Computed values

Compound; Symmetry; System; Method; Remark; Result
tetragonal BaCa₄Zn; P4/mmm; (110) slab, film thickness 5.4 Å; r2SCAN; -; "mean nearest-neighbour distance 3.467 Å; z_max − z_min of the slab's atomic positions 3.328 Å; min. internuclear distance 3.007 Å"
monoclinic In₅AlAs₃Sb₃; Pm; point defect Zn_{In} (site 4 of 5), substitution level 1/10; PET-MAD-S 1.6 (machine-learned potential); -; substitutional energy 0.38 eV
rhombohedral Al₅PAsSb₃; R3m; (11-20) slab, film thickness 6.3 Å; mTASK; -; ionization energy 5.28 eV
cubic Pd₂AgSn; Fm-3m; -; OFR2; doubtful: it includes the strain energy of another functional's geometry; formation energy from the elements -0.37 eV per atom
tetragonal LaIr₄Ge₆; I-42m; (001) slab, film thickness 4.5 Å; MVS; -; DOS within ~0.2 eV of EF 0.453 states/eV per atom
rhombohedral HfNi₄Al₃; R-3m; point defect Pb_{Al} (8-fold site), substitution level 1/12; HSE06; doubtful: it includes the strain energy of another functional's geometry; substitutional energy 2.42 eV
orthorhombic ScSe₅; Cmcm; -; HSE06+D3(BJ); -; calculated Eg 0.00 eV
hexagonal Mg₂Cu₃P; P6₃/mmc; -; PBEsol; -; formation energy from the elements -0.27 eV per atom